| Compound | Space group | System | Functional | Remark | Result |
|---|---|---|---|---|---|
| Ti5In3 | P63/mcm | - | SevenNet-0 (machine-learned potential) | without LO-TO splitting | maximum zone-center phonon frequency (no LO-TO splitting) 250 cm^-1 |
| InSb | Cmcm, No. 63 | at 2 GPa | DFT (r2SCAN) | - | maximum first-shell bond length around antimony 3.771 Å; relative change in volume ΔV/V_0 -5.789 % |
| Mn2Ni2PdPt | P4/mmm, No. 123 | - | DFT-PBEsol | - | magnetic moment 1.5 μ_B/atom |
| Al5Cu3Ru | I-4m2, No. 119 | +1.2% uniaxial strain along [100] | DFT (LDA) | - | D(E) averaged from about 0.2 eV below to about 0.2 eV above E_F 0.469 states/eV per atom |
| Cd3Se3SnTe | Amm2, No. 38 | on the lattice of Pb3SnSe3Te | DFT (LDA) | - | D(E) averaged from about 0.2 eV below to about 0.2 eV above E_F 0.126 states/eV per atom |
| Co3IrTaW | R3m, No. 160 | - | MACE-MPA-0 (machine-learned potential) | - | heat of formation -0.2 eV per atom |
| SrRuS3 | Pnma | - | DFT (r2SCAN) | - | D(E) averaged from about 0.4 eV below to about 0.4 eV above E_F 0.537 states/eV per atom; spin polarisation near the Fermi level -46.48 %; largest local spin magnetic moment μ_spin 1.176 μB |
| C4HfMoTi2 | C2/m, No. 12 | - | DFT (r2SCAN) | - | a-axis lattice constant 10.33 Å; cell length b 3.120 Å; c 5.401 Å; ρ 8.106 g/cm³; ⟨d_NN⟩ 2.176 Å; cell angle beta (conventional cell) 100.2 ° |